Calculated properties

crystal	space group	system	method	remark	substitution energy [eV]
rhombohedral CuCrS2	R3m, no. 160	Ni_Cu, 1 in 7	DFT (PBEsol)	-	0.04
tetragonal Rb2Ca2AsSb	P4mm, no. 99	Sr_Rb (next to 4 As, 4 Ca, 4 Rb and 2 Sb), under +1.5% of biaxial strain in the (001) plane, 1 in 8	PET-OMat-S (machine-learned potential)	-	0.36
hexagonal NbWS2Se2	P-6m2, no. 187	Te_Se, 1 in 8	SevenNet-l3i5 (machine-learned potential)	doubtful: it includes the strain energy of another functional's geometry	0.79
rhombohedral Bi5Sb3	R3m, no. 160	As_Sb, 1 in 12	DFT (LDA)	-	0.12
trigonal CdZnSSe	P3m1, no. 156	Al_Cd (next to 1 S and 3 Se), 1 in 8	MACE-MPA-0 (machine-learned potential)	-	-0.62
GaAlPSb	R3m	Ge substituting for P, 1 in 7	MACE-MPA-0 (machine-learned potential)	-	0.84
monoclinic Ga3Al2As4Sb	Cm, no. 8	P_As (site 2 of 4), 1 in 12	DFT (PBEsol)	-	-0.10
β-HfNI	-	Zr_Hf, 1 in 8	PET-MAD-S 1.6+D3(BJ) (machine-learned potential)	-	-0.03
8H-ZnS	P63mc, no. 186	Br_S (site 4 of 4), 1 in 24	PET-OMat-S (machine-learned potential)	-	0.90
trigonal Ba3SrNb2O9	P-3m1, no. 164	Ta_Nb, 1 in 4	DFT (PBEsol)	doubtful: it includes the strain energy of another functional's geometry	-0.44
trigonal Si3Ge2Sn	P3m1, no. 156	In_Sn, 1 in 4	MACE-MPA-0 (machine-learned potential)	-	0.34
cubic Laves phase CaAl2	-	Pb_Al, 1 in 32	PET-OMat-S (machine-learned potential)	-	0.33
hexagonal TaNb2CN2	P-6m2, no. 187	W_Nb, 1 in 8	SevenNet-l3i5 (machine-learned potential)	-	1.07
zinc-blende AlP	-	Ga_Al, 1 in 16	DFT (PBE)	doubtful	0.43
orthorhombic Ti2HfCN2	Imm2, no. 44	Sn_Ti (site 1 of 2), 1 in 10	DFT (r2SCAN)	doubtful: it includes the strain energy of another functional's geometry	6.22
tetragonal Ga2NP	P-4m2, no. 115	C_N, 1 in 8	DFT (PBE)	-	1.84
trigonal S	P3121, no. 152	Bi_S, 1 in 27	PBEsol+D3	doubtful: it includes the strain energy of another functional's geometry	0.71
1T-TiS2	-	Bi_Ti, 1 in 9	optB88-vdW	doubtful: it includes the strain energy of another functional's geometry	4.68
orthorhombic InAlPAs	Pmm2, no. 25	Sn_Al, 1 in 8	DFT (PBEsol)	-	1.69
O3-NaTiO2	-	Zr_Ti, 1 in 7	DFT (PBE)	-	-0.41
rhombohedral GeSc2Se2Te2	R3m, no. 160	Cl_Se (3-fold site), 1 in 8	PET-OMAD-S (machine-learned potential)	doubtful: it includes the strain energy of another functional's geometry	-0.59
W2SSe3	P3m1	Bi substituting for S, 1 in 4	PET-OMat-S+D3(BJ) (machine-learned potential)	-	2.55
trigonal MgZnO2	P3m1, no. 156	Al_Zn (site 2 of 2), 1 in 8	DFT (PBEsol)	-	-2.48
monoclinic Al2AsSb	P2, no. 3	Ga_Al (site 2 of 2), 1 in 12	PBEsol+D3	doubtful: it includes the strain energy of another functional's geometry	0.11